Q: What does r2SCAN give for monoclinic Y₆ScAl₂ (space group C2/m)?
A: The Fermi-level density of states is 0.75 per eV per atom.